HSE06@PBE run on K₂S (Fm3̄m) finished: calculated band gap = 3.29 eV
PBEsol run on MoCuAl₄ (I4/mmm) finished: calculated band gap = 0.00 eV
RPBE run on anatase (TiO₂), (110)-oriented surface, 4.0 Å thick film finished: calculated band gap = 1.94 eV [expt.: bulk TiO2 (anatase, I41/amd): band gap 3.3 eV]
HSE06@PBE run on InN, (10-10) film, about 12 Å thick, with Al for the outermost In finished: calculated band gap = 1.13 eV